Simulation summary

Task: estimate the DFT (r2SCAN) result for chernovite (YAsO<sub>4</sub>) (temperature: 300).
Answer: lattice thermal conductivity along c at 300 K by the Boltzmann equation in r2SCAN 17.96 W/(m K) and ratio of the lattice thermal conductivity to the linear expansion at 300 K in r2SCAN 3.52 MW/m

Q: What does r2SCAN, with independent particles give for CoMn5S4 [Pm] (gap: own, wavelength: 193, period: 100, width: 30, height: 150)?
A: The film's refractive index n at 193 nm is 2.14 and the film's extinction coefficient k at 193 nm is 1.61.

Q: What does HSE06, with r2SCAN's spin-orbit correction give for Y<sub>2</sub>O<sub>2</sub>S [P6<sub>3</sub>/mmc, hexagonal] (wavelength: 266, thickness: 1000, diameter: 30, bias: 2, gap: HSE06, bands: semilocal)?
A: The calculated band gap in the photodiode is 3.92 eV.

Q: What does DFT (r2SCAN) give for LiCu<sub>2</sub>O<sub>3</sub> [C2/m, monoclinic]?
A: The largest atomic moment is 0.65 μB, the magnetisation is 0.00 T and the size of the spin polarisation at Fermi level is 89 %.

Task: estimate the DFT (r2SCAN) result for CsTaO<sub>3</sub>(120) surface [Pbcm, orthorhombic].
Answer: ionization potential 6.5 eV

Task: estimate the DFT (r2SCAN) result for ScBeB<sub>2</sub> [Cmcm, orthorhombic].
Answer: bulk modulus 176 GPa

Q: What does DFT (r2SCAN) give for WReIrB<sub>6</sub> [Ama2, orthorhombic]?
A: The density is 12.56 g/cm³, the energy above competing phases is 3 meV/atom, the cohesive energy is 6.99 eV/atom and the states at Fermi level is 0.19 per eV per atom.

Task: estimate the DFT (r2SCAN) result for MoZn<sub>7</sub> [Fm-3m, cubic].
Answer: calculated band gap 0.0 eV

Task: estimate the r2SCAN+rVV10 result for LiGe<sub>2</sub>SbTe<sub>4</sub>(12-38) surface [R3m, rhombohedral].
Answer: surface energy 0.4 J/m²

Q: What does DFT (r2SCAN) give for Ca2YC6 [C2/m]?
A: The volume is 15 Å³ per atom.

Task: estimate the AMSET without the carriers' screening of phonons (r2SCAN's bands fitted to HSE06's, with spin-orbit coupling) result for TlNbSe<sub>3</sub> [P2<sub>1</sub>2<sub>1</sub>2<sub>1</sub>, orthorhombic] (temperature: 600, bands: hse06, carriers: electrons, doping: 19).
Answer: mobility of electrons at 600 K by AMSET 5 cm²/(V s), mobility of electrons at 600 K by AMSET along the second-best axis 2 cm²/(V s), share of polar phonons in the pure crystal's scattering of electrons at 600 K 96 %, rate at which polar phonons scatter electrons in the pure crystal at 600 K 299.0 per ps, mobility with 10¹⁹ electrons per cm³ at 600 K by AMSET 5 cm²/(V s) and conductivity with 10¹⁹ electrons per cm³ at 600 K by AMSET 9 S/cm

Task: estimate the DFT (r2SCAN) result for Rb<sub>2</sub>Cu<sub>2</sub>TiS<sub>4</sub>(001) surface [P4<sub>2</sub>/mcm, tetragonal] (same orientation, cut at a different position) (remark: may be polar).
Answer: surface energy 1.0 J/m²

Task: estimate the HSE06+D3 result for NF<sub>3</sub> [P6<sub>3</sub>mc, hexagonal].
Answer: calculated band gap 9.3 eV

Q: What does hybrid DFT (HSE06) give for Zn<sub>2</sub>Ga<sub>2</sub>O<sub>5</sub> [Cmcm, orthorhombic]?
A: The volume is 12 Å³ per atom.

Q: What does DFT (r2SCAN) give for CaPt<sub>2</sub>AuB [P4mm, tetragonal]?
A: The calculated band gap is 0.0 eV.

Task: estimate the hybrid DFT (HSE06) result for YRhTe [F-43m].
Answer: calculated least direct gap 0.97 eV

Q: What does r2SCAN+rVV10 give for the (100) surface of Sb2TeS2 [Pnma]?
A: The surface energy is 0.2 J/m².

Q: What does r2SCAN+rVV10 give for Ba<sub>6</sub>SrBi<sub>3</sub>F<sub>8</sub> [P4mm, tetragonal]?
A: The bulk modulus is 44 GPa.

Q: What does DFT (r2SCAN) give for BiPt<sub>5</sub>Se<sub>3</sub> [Pc, monoclinic]?
A: The formation energy is -0.3 eV per atom.

Q: What does DFT (r2SCAN) give for CrRh3O6 [R3]?
A: The bulk modulus is 247 GPa.

Q: What does DFT (r2SCAN) give for RuOsIr<sub>4</sub>Zn<sub>2</sub>Ga<sub>4</sub>Ge<sub>4</sub>(103) surface [Pnn2, orthorhombic] (remark: may be polar)?
A: The surface energy is 1.5 J/m².

Q: What does r2SCAN+rVV10 give for Rb2CdCl4 [I4/mmm]?
A: The formation energy is -1.9 eV per atom.

Task: estimate the r2SCANh result for TiTaO3N [P21].
Answer: calculated band gap 3.4 eV

Task: estimate the DFT (PBEsol) result for hexagonal NbSi<sub>2</sub>(22-43) surface.
Answer: surface energy 2.3 J/m²

Task: estimate the r2SCAN+rVV10 result for BaCdTe<sub>2</sub> [P3m1, trigonal].
Answer: volume 40 Å³ per atom

Task: estimate the r2SCAN+rVV10 result for La<sub>2</sub>In<sub>2</sub>BiSb<sub>3</sub>(001) surface [Pm, monoclinic].
Answer: surface energy 0.8 J/m²

Q: What does DFT (r2SCAN) give for VW6O12 [P1]?
A: The calculated band gap is 0.6 eV.

Task: estimate the AMSET (on r2SCAN's bands) result for cubic ZnIn<sub>2</sub>S<sub>4</sub> [Fd-3m, cubic] (wavelength: 355, thickness: 2000, diameter: 50, bias: 3, gap: HSE06, bands: semilocal).
Answer: mobility of electrons in the photodiode 359.6 cm²/(V s) and mobility of holes in the photodiode 9.9 cm²/(V s)

Task: estimate the DFT (r2SCAN) result for Gd<sub>2</sub>WO<sub>6</sub> [P2<sub>1</sub>2<sub>1</sub>2<sub>1</sub>, orthorhombic].
Answer: volume 13 Å³ per atom

Q: What does PBEsol, with HSE06's band energies give for LiTaIrIn [F-43m] (carriers: holes)?
A: The hole mobility from full matrix elements, along the best axis is 86 cm²/(V s), the weighted hole mobility, the mobility times the density-of-states mass to the power 3/2 is 250 cm²/(V s), the momentum relaxation time of holes is 36 fs, the size of the Seebeck coefficient with 10¹⁸ holes per cm³, by that model is 570 μV/K, the acoustic phonons' share of the holes' resistance, to the nearest 5% is 10 % and the holes' density-of-states mass on HSE06's bands is 2.06 mₑ.

Task: estimate the r2SCAN, of the electrons alone, at long wavelengths result for Na<sub>4</sub>(CN)<sub>2</sub>(CN<sub>2</sub>) [I-42d, tetragonal].
Answer: birefringence 0.117 and refractive index 1.549

Task: estimate the DFT (r2SCAN) result for MnFe [Pm-3m].
Answer: formation energy 0.1 eV per atom